Computed values

Task: estimate the optB88-vdW//rev-vdW-DF2 result for SiClCH3(ads) → CH3(ads) + SiCl(ads) on Mo3Si(110) with Si termination (remark: the same calculation in rev-vdW-DF2 missed its lab check).
Answer: activation energy from the adsorbed reactant 1.28 eV

Q: What does DFT (r2SCAN) give for the molybdenum arsenide Mo5As4 [#87] (r2SCAN-relaxed structure)?
A: The G/A (ballistic) across (001) is 0.607 ×10¹⁵ S/m², the G/A (ballistic) across (100) is 0.256 ×10¹⁵ S/m², the G/A (ballistic) across (110) is 0.255 ×10¹⁵ S/m², the G/A (ballistic) across (101) is 0.585 ×10¹⁵ S/m² and the G/A (ballistic) across (111) is 0.564 ×10¹⁵ S/m².

Task: estimate the DFT (r2SCAN) result for Si at the Σ5 symmetric tilt grain boundary on the (210) plane with [001] tilt axis in fcc Cu (areal solute density 1/0.86 nm⁻²) (remark: only its sign was checked against measurements).
Answer: solute-induced change in the work of separation per solute atom in the Rice-Wang model, solute staying where cleavage leaves it (negative = embrittling) -0.02 eV and change in work of separation per unit area (solute left in its as-cleaved position) 0.00 J m-2

Task: estimate the rev-vdW-DF2//r²SCAN+rVV10 result for the reaction Ru(tmm)(CO)3 → C7H5O3Ru* + H* (by C-H scission; Ru(tmm)(CO)3 = tricarbonyl(trimethylenemethane)ruthenium) at a full inhibitor layer of pivalic acid (bound by tBuCOOH → C5H9O2* + ½ H2; 3.8 per nm²), less one molecule per cell, on clean ruthenium (0001) surface (surface cell area 1.57 nm²) (remark: not checked against measurements; the inhibitors move aside, over an unknown barrier; the top may be a constrained point on the way into the layer).
Answer: TS energy relative to separated reactants 0.16 eV and increase in TS energy caused by the inhibitor, relative to the uninhibited surface, each at its best site 3.20 eV

Task: estimate the DFT (PBEsol) result for volume diffusion of Ni in fcc Al (remark: the same calculation in r2SCAN missed its lab check).
Answer: activation energy for migration of the Ni–vacancy pair on Al sites 0.89 eV and migration barrier of the Ni interstitial or interstitialcy 1.00 eV

Task: estimate the transition-state theory on optB88-vdW//r²SCAN+rVV10 result for tricarbonyl(trimethylenemethane)ruthenium adsorbed on a full inhibitor layer of aniline (bound by aniline → aniline*; 1.8 per nm²), less one molecule per cell, on clean platinum (111) surface (1.67 nm² surface unit cell, gas-phase pressure of 10 Pa) (remark: not checked against measurements; with estimated vibrations).
Answer: log10 of the fractional coverage of physisorbed or chemisorbed intact molecules in equilibrium with the gas at 250 °C, not counting reactions 0.0

Q: What does r²SCAN+rVV10 give for a free-standing (001) film of 6 cation layers cut from brookite (Pbca) TiO2 (indexed on a 9.2 × 5.4 × 5.1 Å cell, at +2% biaxial strain, bare) (remark: not checked against measurements)?
A: The mean effective coordination number CN_eff for cation plane 1 from the top surface and its counterpart from the bottom surface is 4.1, the mean effective coordination number CN_eff for cation plane 2 from the top surface and its counterpart from the bottom surface is 4.9 and the mean effective coordination number CN_eff for cation plane 3 from the top surface and its counterpart from the bottom surface is 5.6.

Q: What does harmonic transition-state theory on r²SCAN+rVV10//rev-vdW-DF2 give for the surface step Mo(C6H6)(ads) → Mo(ads) + C6H6(ads) on tetragonal-phase MoSi2(112) with Si termination (remark: the same calculation in rev-vdW-DF2 missed its lab check on barriers; only an estimate, as no saddle converged)?
A: The log10 of the forward rate coefficient in s⁻¹ at 200 °C is -10.4, the log10 of the forward rate coefficient in s⁻¹ at 300 °C is -6.1, the log10 of the forward rate coefficient in s⁻¹ at 400 °C is -3.1 and the log10 k_b (s⁻¹ per site, unit coverages) at 300 °C is 10.2.

Q: What does transition-state theory on ωB97M-V//r²SCAN+rVV10 give for pentakis(dimethylamido)tantalum adsorbed on a full inhibitor layer of bis(dimethylamino)dimethylsilane (bound by SiMe2(NMe2)2 + H* → SiC4H12N* + C2H7N; 2.1 per nm²) on non-crystalline SiO2 with 4.1 surface OH groups per square nanometer (1.45 nm² surface unit cell, gas-phase pressure of 10 Pa) (remark: not checked against measurements; one patch of a glass that a learned potential made; the slab has a lower form; with estimated vibrations)?
A: The log10 of the fractional coverage of physisorbed or chemisorbed intact molecules in equilibrium with the gas at 250 °C, not counting reactions is -7.9.

Q: What does r²SCAN+rVV10 give for AlMe2Cl adsorbed on hydroxylated monoclinic HfO2(-111), with 2.3 terminal OH and 2.3 bridging OH per nm² (coverage 0.76 per nm², intact)?
A: The energy cost of deforming the surface to its adsorbed geometry is 1.06 eV, the adsorbate distortion energy is 0.76 eV, the ΔE_int of the deformed adsorbate and slab is -4.27 eV and the ΔE_c,nl on adsorption (nonlocal dispersion term) is -0.41 eV.

Q: What does DFT (r2SCAN) give for an In atom (bonded to 6 O; 3.24 Å from the defect) at interstitial H (charge -1; as a hydroxyl; nearest metals Zn at 2.4 Å, Zn at 2.5 Å, Zn at 2.7 Å, In at 3.2 Å and Ga at 3.3 Å) in amorphous InGaZnO4 of low density (5.53 g/cm³) (remark: such values missed their lab check, which had only other elements; a learned potential made the glass; it may ionize in a larger cell; metals trap two of the electrons, and in HSE06 such forms are almost never as stable as charge +1; includes a lasting rearrangement of the glass)?
A: The quadrupole coupling constant C_Q of ¹¹⁵In is -145 MHz and the asymmetry parameter η of the electric field gradient tensor is 0.64.

Task: estimate the ωB97X-D3(BJ) result for gaseous GeEt (name: ethylgermanium).
Answer: zero-point vibrational energy 1.722 eV, lowest harmonic vibrational frequency 117 cm⁻¹ and ω_max (harmonic) 3124 cm⁻¹

Task: estimate the DFT (r2SCAN) result for an Na atom inserted into amorphous Ga2O3 (charge state q = +1, electron chemical potential at midgap, average over the cells' most stable sites) (remark: not checked against measurements; a learned potential made the glass).
Answer: formation energy with μ_Na = E(bulk Na) -3.12 eV and formation energy with μ_Na set to the energy of an isolated Na atom -4.20 eV

Q: What does HSE06 ΔSCF give for an O atom (bonded to 1 H at 0.97 Å and 2 Si at 1.74 to 1.75 Å; bonded to the added H; 6.3 Å into the amorphous SiO2 from the interface) at interstitial H (charge +1; 6.7 Å into the amorphous SiO2 from the interface) in a stack of m-phase HfO2(001) on an amorphous SiO2 layer (remark: atoms' shifts narrowly missed their lab check; one small model of the interface)?
A: The XPS binding-energy shift of O 1s from the same atom's defect-free value is 4.27 eV.

Task: estimate the unimolecular rate theory on ωB97M(2)//PBE0-D3(BJ) result for gaseous Br2 (10 Pa diluted in 100 Pa N2) (remark: the same calculation in ωB97M-V missed its lab check on main-group rates).
Answer: lg(k_upper / s⁻¹) at 100 °C, one-step unimolecular decomposition, sum over channels -18.3, lg(k_upper / s⁻¹) at 200 °C, one-step unimolecular decomposition, sum over channels -13.0, lg(k_upper / s⁻¹) at 300 °C, one-step unimolecular decomposition, sum over channels -9.6 and lg(k_upper / s⁻¹) at 400 °C, one-step unimolecular decomposition, sum over channels -7.2

Q: What does DFT (r2SCAN) give for a chlorine dopant on a fluorine site in rutile F2Mg [#136]?
A: The unpaired electron number in the q = +2 state is 0.0, the unpaired electron number in the q = +1 state is 1, the unpaired electron number in the q = 0 state is 0.0 and the on-site magnetic moment of Cl in the +1 charge state, integrated over the PAW sphere is 0.61 Bohr magnetons.

Task: estimate the PBEsol on rescaled r²SCAN geometries result for the substitutional-interstitial Mo-O pair (Mo on the Al site) in Cu-Al compound CuAl2 [#140] (θ phase structure, 96-site supercell, 2.24 Å apart, sharing no host neighbours, O beside 3 Al) (remark: not checked against measurements; the interaction reaches far, so further shells and periodic images may matter).
Answer: E_bind (> 0 attractive, < 0 repulsive) -0.592 eV

Task: estimate the DFT (PBEsol) result for the band of the bend of SiH bonded to three Si (6 modes per cell) at the reacting site before the step Si-H* + Si(nPr)Cl3 → Si-Si(nPr)Cl2* + HCl on H-terminated Si(100)-(2×1) (one H per dimer atom) (1.2 nm² surface cell).
Answer: harmonic freq. (intensity-weighted avg.) 581 cm⁻¹

Q: What does G0W0 from r²SCAN + r²SCAN+rVV10 relaxation energies give for a boron dopant on an arsenic site in ordered In0.75Al0.25As [#215] (ordered alloy) (remark: spin-orbit coupling matters here, and is left out; not converged with the cell's size; not checked against measurements)?
A: The (-/2-) double acceptor level above the valence band is 0.48 eV.

Q: What does r²SCAN with semicore states give for a Zn atom (bonded to 4 O at 1.91 to 2.17 Å) in a-InGaZnO (In:Ga:Zn = 4:2:3) (non-defective cell, melt-quench realization 1) (remark: such values missed their lab check; a learned potential made the glass)?
A: The ⁶⁷Zn quadrupole coupling constant (C_Q) is -21.0 MHz.

Task: estimate the r²SCAN ΔSCF result for the mean line of the regular Hf atoms 3 to 5.5 Å from the metal in the monoclinic HfO2(010) in a stack of monoclinic HfO2(010) between Pt(111) electrodes (remark: one small model of the interface; the oxide's binding energies are probably too high).
Answer: Fermi-referenced Hf 4f binding energy of the solid minus the vacuum-referenced value for HfF4 gas -8.87 eV

Q: What does DFT (PBEsol) give for carbon substituting for silicon at the Σ5 (210)[001] symmetric tilt grain boundary in fluorite NiSi2 (areal solute density 1/1.30 nm⁻²) (remark: not checked against measurements; the cut leaves faces that lie above the crystal's plain ones)?
A: The solute-induced change in the work of separation per solute atom in the Rice-Wang model, solute staying where cleavage leaves it (negative = embrittling) is 1.02 eV.

Q: What does B2GP-PLYP-D3(BJ)//ωB97X-D3(BJ) give for the gas-phase ion-pair formation e⁻ + BI → B⁺ + I⁻ + e⁻ (remark: not checked against measurements)?
A: The thermodynamic energy threshold E_thr at 0 K is 8.86 eV.

Q: What does DFT (r2SCAN) give for a Zn atom (bonded to 5 O; 2.74 Å from the defect) at interstitial H (charge -1; as a hydroxyl; nearest metals In at 2.5 Å, Zn at 2.7 Å, In at 2.8 Å, In at 2.8 Å and In at 3.1 Å) in a-InGaZnO (In:Ga:Zn = 2:1:3) (remark: not checked against measurements; a learned potential made the glass; it may ionize in a larger cell; metals trap two of the electrons, and in HSE06 such forms are almost never as stable as charge +1; includes a lasting rearrangement of the glass; without the cell's charged background, about 0.2 eV higher per unit of positive charge; with the core hole its sign may differ)?
A: The Zn 1s binding energy shift in the initial-state approximation, relative to the Zn mean in the pristine film is -0.53 eV and the Zn 1s binding energy shift without final-state effects, relative to the same atom in the absence of the defect is -0.20 eV.

Q: What does PBE0-D3(BJ)//ωB97X-D3(BJ) give for the gas-phase dissociative ionization e⁻ + NHEt → NEt⁺ (rearranged) + H + 2 e⁻ (parent molecule: ethylaminyl radical) (remark: not checked against measurements)?
A: The thermodynamic energy threshold E_thr at 0 K is 10.45 eV.

Q: What does DFT (r2SCAN) give for a phosphorus dopant on an aluminum site in wurtzite AlN (charge 0, atom: P with 3 N at 1.78 Å, part of the defect)?
A: The ground-state Bader charge of P is 1.87 e.

Q: What does ωB97M(2)//PBE0-D3(BJ) give for the gas-phase reaction TiF3 → TiF2 + F?
A: The reaction enthalpy Δ_rH at T = 298 K is 616.6 kJ/mol.

Q: What does HSE06 ΔSCF on r²SCAN geometries give for an O atom (neighbours Ga at 2.01 Å (which has 5 O), In at 2.18 Å (6 O), In at 2.18 Å (5 O), In at 2.19 Å (6 O); 3.07 Å from the defect) at an O vacancy (charge +2; the missing O was bonded to 3 In and 1 Ga; nearest metals Ga at 1.9 Å, In at 2.3 Å, In at 2.5 Å, In at 2.5 Å and In at 3.4 Å) in amorphous indium-gallium oxide (3:1 In:Ga) (remark: not checked against measurements; a learned potential made the glass; includes a lasting rearrangement of the glass; without the cell's charged background, about 0.2 eV higher per unit of positive charge)?
A: The O 1s XPS binding energy shift vs. the mean over O atoms in the defect-free film is 0.16 eV.

Q: What does rev-vdW-DF2 on r²SCAN+rVV10 geometries give for one H2 molecule in a-BN (sp²) (passing through a ring of 9 B and 9 N at one periodic cell's bottleneck, centred 2.15 Å from the nearest atom of the undisturbed structure, closest contact 1.96 Å between H of the gas and N of the glass) (remark: not checked against measurements; the glass is a bond-switching model; for the intact gas, which may also react with the glass)?
A: The gas permeation barrier, taken as the maximum insertion energy along the easiest path through the glass with respect to the free gas is 0.46 eV and the migration energy E_m (deepest site to the peak of the lowest-barrier path across the glass) is 0.61 eV.

Task: estimate the ωB97M-V//ωB97X-D3(BJ) result for gaseous Mo(NtBu)2F2 (name: bis(tert-butylimido)difluoromolybdenum).
Answer: nitrogen 2p content of the orbital vacated by vertical electron removal 70 %, carbon 2p content of the orbital vacated by vertical electron removal 13 %, molybdenum 4d content of the orbital vacated by vertical electron removal 7 % and RMS radius of the orbital vacated by vertical ionization 2.1 Å

Task: estimate the DFT (r2SCAN) result for a zirconium interstitial in Zr-Al compound ZrAl [#63] (remark: not checked against measurements; its lowest form is Zr on Al's site plus Al interstitial).
Answer: ΔV_m (b axis) -2.2 Å3, Vineyard prefactor for migration along b 20 THz and magnitude of the imaginary frequency at the saddle point along b 1.4 THz

Task: estimate the PBE0-D3(BJ)//ωB97X-D3(BJ) result for the gas-phase ion-pair formation e⁻ + SH(OMe) → SH⁻ + OCH3⁺ (rearranged) + e⁻ (remark: not checked against measurements).
Answer: thermodynamic energy threshold E_thr at 0 K 7.57 eV